First-principles data

When the ligand transfer F* + Zn(C2H5)2 → C2H5* + ZnF(C2H5), which hands C2H5 to a top Zr atom (originally bonded to 6 F) on (-111) face of β-ZrF4 (1.80 nm² slab cell) is calculated with RPBE//r2SCAN+rVV10 (remark: not checked against measurements), the adsorption energy before reaction (negative if bound) is 0.42 eV, the reaction energy from the separated reactants to the adsorbed products, before desorption is 1.15 eV and the E_rxn for the most stable form of the surface found, isolated reactants to isolated products is 1.35 eV. We ran binary-encounter-Bethe (BEB) theory on G0W0 levels//ωB97X-D3(BJ) on gaseous SiMe2Br (name: bromodimethylsilicon) (remark: not checked against measurements) and found that its σ_ion (total, electron impact, 70 eV) is 14.3 Å², its σ_ion (total, electron impact, 100 eV) is 13.5 Å², its σ_ion (total, electron impact, 200 eV) is 10.2 Å², its σ_ion (total, electron impact, 500 eV) is 5.72 Å² and its σ_ion (total, electron impact, 1000 eV) is 3.41 Å². When the gas-phase dissociative ionization e⁻ + SnCl3(OEt) → SnCl3 + OEt⁺ (rearranged) + 2 e⁻ is calculated with CCSD(T)//ωB97X-D3(BJ) (remark: not checked against measurements), the Eth (thermochemical, 0 K) is 9.56 eV. When a Ca_Al-Hf_Al pair in aluminum nitride (charge 0, atom: N with 2 Al at 1.85 Å, 1 Hf at 1.98 Å and 1 Ca at 2.23 Å, 2.0 Å from the defect) is calculated with PBEsol ΔSCF on r2SCAN geometries (remark: such values missed their lab check), the EB(N 1s) − EB(N 1s, perfect crystal) is -0.43 eV. When the reaction CH3C(O)CHCCCH* + O* → CH2C(O)CHCCCH* + OH* on Rh(100) is calculated with harmonic transition-state theory on r2SCAN+rVV10//rev-vdW-DF2 (remark: the same calculation in rev-vdW-DF2 missed its lab check on barriers), the log10 of the site-normalized forward rate constant in s⁻¹ at unit coverages, 200 °C is 3.9, the log10 of the site-normalized forward rate constant in s⁻¹ at unit coverages, 300 °C is 5.3, the log10 of the site-normalized forward rate constant in s⁻¹ at unit coverages, 400 °C is 6.3 and the log10 of the reverse rate constant in s⁻¹ at 300 °C, per site at unit coverages is 3.8. We ran optB88-vdW//rev-vdW-DF2 on the reaction SiBrN(CH3)2* → SiN(CH3)2* + Br* on Mo/Si-terminated tetragonal MoSi2(110) (remark: the same calculation in rev-vdW-DF2 missed its lab check; the saddle has no imaginary mode on a rigid slab) and found that its activation energy from the adsorbed reactant is 0.32 eV. When the oxidative addition reaction Rh(CH2CHCH2)(CO)2 + CH4 → RhH(CH2CHCH2)(CH3)(CO)2 in the gas phase is calculated with PW6B95-D3(BJ)//ωB97X-D3(BJ) (remark: the same calculation in ωB97M-V missed its lab check on activation energies), the enthalpy of the singlet transition state relative to the separated reactants at 298 K is 170.6 kJ mol⁻¹. We ran r2SCAN with a full core hole on an O atom (neighbours Ga at 1.84 Å (which has 4 O), Ga at 1.86 Å (4 O), Zn at 1.99 Å (4 O)) in amorphous Ga-Zn-O with Ga:Zn = 5:1 (pristine, quenched model 4, 1 eV broadening, energies calibrated against the measured ZnO peak) (remark: not checked against measurements; a learned potential made the glass) and found that its X-ray absorption cross-section σ at O K-edge peak 1 of 3 is 1.39 Mb, its X-ray absorption cross-section σ at the 2nd of 3 O K-edge peaks is 0.46 Mb and its O K-edge NEXAFS cross section at the 3rd of 3 maxima is 0.43 Mb. When gaseous SiF3(NEtMe) (name: (ethylmethylamino)trifluorosilane) is calculated with G0W0@ωB97X-D3(BJ)//ωB97X-D3(BJ), the negative of the energy of occupied level 13 relative to vacuum, counted from the highest, degenerate levels grouped is 18.0 eV and the negative of the energy of occupied level 14 relative to vacuum, counted from the highest, degenerate levels grouped is 19.6 eV. We ran ωB97M-V/C-PCM//B3LYP-D4 on the silicon nitride wet-etch step in which H2O cleaves the Si-N bond of the model cluster SiF3-NHSiH3 in aqueous solution (associative pathway in pure water, 6 extra explicit H2O) (remark: this method missed its lab check; in ωB97M-V/SMD it lies below a neighboring minimum, so is no barrier from that side; the vibrations don't confirm a saddle) and found that its G_rel of the Si–O bond-forming, H-transfer transition state TS1 (25 °C, zero at separated reactants) is 31.9 kJ mol⁻¹. We ran r2SCAN+rVV10 on Ti-doped polar orthorhombic HfO2 (Pca2₁) with Ti on 6.25% of cation sites (biaxially strained (-2%) (111) film, single Hf30Ti2O64 SQS, coherent polarization reversal by exchange of the polar and nonpolar spacer layers) (remark: not checked against measurements) and found that its ferroelectric switching energy barrier is 66.2 meV per formula unit, its energy of the switched state relative to the initial state, with the dopant sites unchanged is 0.0 meV per formula unit, its c-axis spontaneous polarization, half the polarization change on switching is 59.1 μC/cm2 and its spontaneous polarization along the film normal is 35.3 μC/cm2. We ran r2SCAN ΔSCF on r2SCAN+rVV10 geometries on a surface Zr atom (bonded to 6 O, and to O of the adsorbate; 1.5 Å below the adsorbate-free surface's top heavy atom; one of 2 alike) beside intact adsorbed Hf(OMe)4 on hydroxylated monoclinic ZrO2(-111), with 4.5 bridging OH per nm² (coverage 0.75 per nm²) (remark: its lab check passed, but had no case like this; its calibration, in a metal, may not carry over; a bond of the surface opens; less sure for a transition metal in a compound) and found that its Zr 3d5/2 binding energy (referenced to the vacuum level of the adsorbate-free surface, calibrated to one measured line) is 186.10 eV. We ran r2SCAN meta-GGA on an O atom (bonded to 1 Ga and 3 Zn; 3.83 Å from the defect) at an O vacancy (charge 0; the missing O was bonded to 3 Ga; nearest metals Ga at 1.6 Å, Ga at 1.7 Å, Zn at 3.4 Å, Zn at 3.4 Å and Ga at 3.5 Å) in amorphous Ga-Zn-O with Ga:Zn = 2:1 (remark: not checked against measurements; a learned potential made the glass; includes a lasting rearrangement of the glass; with the core hole its sign may differ) and found that its initial-state O 1s core-level binding energy shift relative to the O average in the defect-free film is 0.44 eV and its O 1s binding energy shift without final-state effects, relative to the same atom in the absence of the defect is 0.10 eV. We ran RPBE on a threefold-coordinated Ge with a dangling bond, bonded to two Ge and one Si, near the interface of SiO2 on strain-relaxed Si0.25Ge0.75(001) (0.5 Å into the Si0.25Ge0.75 from interface 2, total charge 0, reaction: Ge• + H2O → Ge-OH + H) (remark: one path at one site in one model; the released atom ends up bonded, not free; an end point may not be fully relaxed; more than one step, with one saddle converged; not checked against measurements) and found that its energy of the transition state with respect to the neutral dangling bond plus free H2O is 2.04 eV. We ran rev-vdW-DF2 on the band of the bend of OH bonded to Si (mixed with the Si-O stretch of OH bonded to Si; motion of the slab's own bonds; the lower in wavenumber of 2 such; one mode per cell) at the reacting site after the step O-H* + Hf(MeCp)2Me(OMe) → O-Hf(MeCp)Me(OMe)* + MeCpH on α-cristobalite SiO2(101) with 4.9 single silanols per nm² (1.6 nm² cell) (remark: such values missed their lab check in r2SCAN+rVV10; the product may have lower forms) and found that its harmonic frequency ω is 965 1/cm. When an O vacancy near the interface of monoclinic ZrO2(001) on amorphous SiO2 (3.5 Å into the monoclinic ZrO2 from interface 2, at a site bonded to 3 Zr) is calculated with HSE06 hybrid DFT (remark: one site in one model; a nearby site is lower; a lower state of another sort isn't counted; this method missed its lab check), the ε(+1/0) − E_VBM (monoclinic ZrO2) is 4.09 eV, the depth of the +1/0 charge transition level (CTL) below the CB edge of monoclinic ZrO2 is 1.11 eV, the E(+1/0) − EV, with EV of amorphous SiO2 is 4.71 eV and the EC − Et (+1/0, a-SiO2) is 2.77 eV.